{"formula": "Mg2ZrCrN4", "sg": "No. 10", "xc": "r2SCAN", "density [g/cm³]": 4.965, "mean distance to the nearest neighbour [Å]": 2.136, "lattice constant a [Å]": 5.274, "lattice constant b [Å]": 3.107, "lattice constant c [Å]": 5.360, "β of the conventional cell [°]": 109.3}
{"formula": "MgRuNi2C", "sg": "No. 123", "xc": "PBEsol+DMFT", "largest lasting moment of a d shell in the paramagnet [μB]": 0.080, "largest instantaneous moment of a d shell [μB]": 1.433, "mass enhancement of the quasiparticles": 1.339}